Simulation summary

Q: What does LAK on r²SCAN geometries give for a Zn atom (bonded to 4 O at 1.95 to 2.04 Å) in amorphous indium gallium zinc oxide with an atomic ratio of In:Ga:Zn = 2:1:3 (defect-free, melt-quenched sample 4) (remark: such values missed their lab check; a learned potential made the glass)?
A: The QCC C_Q for Zn-67 is -13.4 MHz.

Task: estimate the r2SCAN meta-GGA result for a Zn atom (bonded to 4 O and 1 H; to 4 O without the defect; 1.93 Å from the defect) at interstitial H (charge -1; as H on metal; nearest metals Zn at 1.6 Å, Zn at 1.9 Å, In at 2.2 Å, Zn at 3.0 Å and Zn at 3.1 Å) in In-Zn-O in the amorphous phase (In:Zn at. ratio 1:3) (remark: such values missed their lab check; a learned potential made the glass; usually not the lowest form at this charge).
Answer: QCC C_Q for Zn-67 23.6 MHz and asymmetry parameter of the nuclear quadrupole interaction 0.55

Task: estimate the LAK on r²SCAN geometries result for a Zn atom (bonded to 5 O; 3.96 Å from the defect) at an O vacancy (charge 0; the missing O was bonded to 4 Zn; nearest metals Zn at 1.7 Å, Zn at 1.7 Å, Zn at 1.8 Å, Zn at 2.4 Å and Zn at 3.2 Å) in In-Zn-O in the amorphous phase (In:Zn at. ratio 1:5) (remark: such values missed their lab check; a learned potential made the glass; the sign means little, as η is near 1).
Answer: QCC C_Q for Zn-67 21.8 MHz

Task: estimate the LAK on r²SCAN geometries result for a Zn atom (bonded to 5 O; to 4 O without the defect; 3.82 Å from the defect) at interstitial H (charge -1; as H on metal; nearest metals Ga at 1.6 Å, Zn at 1.7 Å, Zn at 2.8 Å, Ga at 3.1 Å and Zn at 3.4 Å) in Ga-Zn-O in the amorphous phase (Ga:Zn at. ratio 1:2) (remark: such values missed their lab check; a learned potential made the glass; usually not the lowest form at this charge; includes a lasting rearrangement of the glass).
Answer: QCC C_Q for Zn-67 18.5 MHz

Q: What does r2SCAN meta-GGA give for a Zn atom (neighbours O at 1.89, 2.00 and 2.02 Å; H at 1.65 Å; nearest metal Zn at 2.90 Å; 1.65 Å from the defect) at an O vacancy holding one H (charge +1; as H on metal; the missing O was bonded to 1 In, 1 Ga and 2 Zn; nearest metals Zn at 1.9 Å, Zn at 2.0 Å, Ga at 2.4 Å, In at 2.4 Å and Zn at 2.9 Å) in amorphous indium gallium zinc oxide with an atomic ratio of In:Ga:Zn = 1:3:6 (remark: such values missed their lab check; a learned potential made the glass)?
A: The QCC C_Q for Zn-67 is 17.8 MHz and the asymmetry parameter of the nuclear quadrupole interaction is 0.76.

Q: What does LAK on r²SCAN geometries give for a Zn atom (bonded to 4 O at 1.96 to 2.12 Å) (the lower in coupling of 2 such) in Ga-Zn-O in the amorphous phase (Ga:Zn at. ratio 1:5) (defect-free, melt-quenched sample 4) (remark: such values missed their lab check; a learned potential made the glass)?
A: The QCC C_Q for Zn-67 is 22.4 MHz.

Q: What does r²SCAN with semicore states give for a Zn atom (bonded to 4 O at 1.85 to 2.00 Å) in In-Zn-O in the amorphous phase (In:Zn at. ratio 5:1) (defect-free, melt-quenched sample 4) (remark: such values missed their lab check; a learned potential made the glass)?
A: The QCC C_Q for Zn-67 is 25.5 MHz.

Q: What does r2SCAN meta-GGA give for a Zn atom (bonded to 4 O; 3.10 Å from the defect) at an O vacancy (charge +2; the missing O was bonded to 2 In and 2 Zn; nearest metals Zn at 2.2 Å, In at 2.5 Å, In at 2.6 Å, Zn at 2.7 Å and Zn at 3.1 Å) in amorphous In-Zn oxide (In:Zn = 1:2) (remark: such values missed their lab check; a learned potential made the glass; the sign means little, as η is near 1)?
A: The QCC C_Q for Zn-67 is 16.9 MHz and the asymmetry parameter of the nuclear quadrupole interaction is 0.95.

Q: What does r2SCAN meta-GGA give for a Zn atom (bonded to 4 O; 2.60 Å from the defect) at interstitial H (charge -1; as a hydroxyl; nearest metals Zn at 2.3 Å, Zn at 2.5 Å, Zn at 2.5 Å, Zn at 2.6 Å and Ga at 2.9 Å) in amorphous indium gallium zinc oxide with an atomic ratio of In:Ga:Zn = 1:1:4 (remark: such values missed their lab check; a learned potential made the glass; it may ionize in a larger cell; metals trap two of the electrons, and in HSE06 such forms are almost never as stable as charge +1; includes a lasting rearrangement of the glass)?
A: The QCC C_Q for Zn-67 is -16.3 MHz and the asymmetry parameter of the nuclear quadrupole interaction is 0.38.

Task: estimate the r²SCAN with semicore states result for a Zn atom (bonded to 4 O at 1.95 to 2.04 Å) in Ga-Zn-O in the amorphous phase (Ga:Zn at. ratio 2:1) (defect-free, melt-quenched sample 7) (remark: such values missed their lab check; a learned potential made the glass).
Answer: QCC C_Q for Zn-67 -15.9 MHz

Q: What does HSE06 on r²SCAN geometries give for a Zn atom (neighbours O at 1.96, 2.04 and 2.35 Å; H at 1.60 Å; nearest metal Ga at 2.64 Å; 1.6 Å from the defect) at an O vacancy with one H 2.2 Å away (charge -1; as H on metal; the missing O was bonded to 1 Ga and 3 Zn; the metals nearest to the vacant site are Ga at 1.5 Å, Zn at 1.7 Å, Zn at 1.8 Å, Zn at 2.0 Å and Ga at 3.3 Å) in amorphous Ga-Zn oxide (Ga:Zn = 1:1) (remark: such values missed their lab check; a learned potential made the glass; metals trap two of the electrons)?
A: The QCC C_Q for Zn-67 is -28.5 MHz and the asymmetry parameter of the nuclear quadrupole interaction is 0.68.

Q: What does r²SCAN with semicore states give for a Zn atom (bonded to 3 O at 1.86 to 1.93 Å) in amorphous indium gallium zinc oxide with an atomic ratio of In:Ga:Zn = 5:1:6 (defect-free, melt-quenched sample 5) (remark: such values missed their lab check; a learned potential made the glass)?
A: The QCC C_Q for Zn-67 is 50.9 MHz.

Q: What does LAK on r²SCAN geometries give for a Zn atom (bonded to 3 O and 1 H; to 4 O without the defect; 1.69 Å from the defect) at interstitial H (charge -1; as H on metal; nearest metals Ga at 1.7 Å, Zn at 1.7 Å, Ga at 2.4 Å, In at 2.9 Å and In at 2.9 Å) in amorphous indium gallium zinc oxide with an atomic ratio of In:Ga:Zn = 3:2:1 (remark: such values missed their lab check; a learned potential made the glass; usually not the lowest form at this charge; the sign means little, as η is near 1)?
A: The QCC C_Q for Zn-67 is 32.3 MHz.

Q: What does LAK on r²SCAN geometries give for a Zn atom (bonded to 4 O; 3.70 Å from the defect) at an O vacancy holding one H (charge -1; as H on metal; the missing O was bonded to 2 Ga and 2 Zn; nearest metals Ga at 1.6 Å, Zn at 1.7 Å, Zn at 2.0 Å, Ga at 2.5 Å and Zn at 3.4 Å) in amorphous InGaZnO4 (cooled at 3 K/ps) (remark: such values missed their lab check; a learned potential made the glass; it may ionize in a larger cell; metals trap two of the electrons, and in HSE06 such forms are almost never as stable as charge +1; the sign means little, as η is near 1)?
A: The QCC C_Q for Zn-67 is 37.1 MHz.

Q: What does LAK on r²SCAN geometries give for a Zn atom (bonded to 4 O; 3.53 Å from the defect) at an O vacancy holding one H (charge -1; as H on metal; the missing O was bonded to 1 In and 3 Zn; nearest metals Zn at 1.7 Å, In at 1.8 Å, Zn at 2.2 Å, Zn at 2.5 Å and Zn at 3.5 Å) in amorphous In-Ga-Zn oxide (In:Ga:Zn = 1:1:2) (remark: such values missed their lab check; a learned potential made the glass; it may ionize in a larger cell; metals trap two of the electrons, and in HSE06 such forms are almost never as stable as charge +1)?
A: The QCC C_Q for Zn-67 is -15.2 MHz.

Q: What does HSE06 on r²SCAN geometries give for a Zn atom (bonded to 4 O; 2.35 Å from the defect) at an O vacancy (charge +2; the missing O was bonded to 2 In and 2 Zn; nearest metals In at 2.1 Å, In at 2.2 Å, Zn at 2.4 Å, Zn at 2.7 Å and Zn at 3.3 Å) in In-Zn-O in the amorphous phase (In:Zn at. ratio 1:1) (remark: such values missed their lab check; a learned potential made the glass)?
A: The QCC C_Q for Zn-67 is -21.3 MHz.

Task: estimate the HSE06 on r²SCAN geometries result for a Zn atom (neighbours O at 1.90, 1.90 and 1.96 Å; nearest metal Zn at 2.95 Å; 2.38 Å from the defect) at an O vacancy (charge +2; the missing O was bonded to 2 In and 1 Zn; nearest metals In at 2.1 Å, Zn at 2.4 Å, In at 3.0 Å, Zn at 3.0 Å and In at 3.2 Å) in In-Zn-O in the amorphous phase (In:Zn at. ratio 2:1) (remark: such values missed their lab check; a learned potential made the glass; includes a lasting rearrangement of the glass).
Answer: QCC C_Q for Zn-67 47.9 MHz and asymmetry parameter of the nuclear quadrupole interaction 0.56

Q: What does HSE06 on r²SCAN geometries give for a Zn atom (bonded to 4 O; 3.07 Å from the defect) at interstitial H (charge +1; as a hydroxyl; nearest metals Ga at 2.3 Å, Ga at 2.5 Å, Zn at 2.6 Å, Ga at 2.6 Å and Zn at 3.1 Å) in amorphous Ga-Zn oxide (Ga:Zn = 5:1) (remark: such values missed their lab check; a learned potential made the glass)?
A: The QCC C_Q for Zn-67 is -12.1 MHz.

Task: estimate the r2SCAN meta-GGA result for a Zn atom (bonded to 6 O; 3.86 Å from the defect) at an O vacancy (charge 0; the missing O was bonded to 3 In; nearest metals In at 1.9 Å, In at 1.9 Å, In at 2.3 Å, Zn at 3.5 Å and Zn at 3.5 Å) in amorphous In-Ga-Zn oxide (In:Ga:Zn = 3:1:2) (remark: such values missed their lab check; a learned potential made the glass).
Answer: QCC C_Q for Zn-67 14.9 MHz and asymmetry parameter of the nuclear quadrupole interaction 0.21

Q: What does LAK on r²SCAN geometries give for a Zn atom (bonded to 5 O; 3.90 Å from the defect) at an O vacancy with one H 3.6 Å away (charge -1; as H on metal; the missing O was bonded to 1 Ga and 3 Zn; the metals nearest to the vacant site are Zn at 1.2 Å, Ga at 1.6 Å, Zn at 2.4 Å, Ga at 3.0 Å and Ga at 3.5 Å) in amorphous indium gallium zinc oxide with an atomic ratio of In:Ga:Zn = 1:3:2 (remark: such values missed their lab check; a learned potential made the glass; metals trap two of the electrons, and in HSE06 such forms are almost never as stable as charge +1)?
A: The QCC C_Q for Zn-67 is 28.9 MHz.

Q: What does r2SCAN meta-GGA give for a Zn atom (bonded to 4 O; 2.86 Å from the defect) at an O vacancy holding two H (charge +2; as one H on metal and a hydroxyl; the missing O was bonded to 3 Ga; nearest metals Ga at 1.5 Å, Zn at 2.9 Å, Ga at 3.0 Å, Ga at 3.0 Å and Ga at 3.0 Å) in amorphous In-Ga-Zn oxide (In:Ga:Zn = 1:4:1) (remark: such values missed their lab check; a learned potential made the glass; includes a lasting rearrangement of the glass)?
A: The QCC C_Q for Zn-67 is 8.7 MHz and the asymmetry parameter of the nuclear quadrupole interaction is 0.12.

Q: What does HSE06 on r²SCAN geometries give for a Zn atom (neighbours O at 1.90, 1.95, 2.00 and 2.02 Å; nearest metal Zn at 3.06 Å; 2.7 Å from the defect) at an O vacancy (charge +2; the missing O was bonded to 1 In, 1 Ga and 1 Zn; nearest metals Zn at 2.7 Å, Zn at 2.7 Å, Ga at 2.8 Å, In at 3.1 Å and Ga at 3.6 Å) in amorphous indium gallium zinc oxide with an atomic ratio of In:Ga:Zn = 2:1:2 (remark: such values missed their lab check; a learned potential made the glass; includes a lasting rearrangement of the glass; the sign means little, as η is near 1)?
A: The QCC C_Q for Zn-67 is 23.1 MHz and the asymmetry parameter of the nuclear quadrupole interaction is 0.98.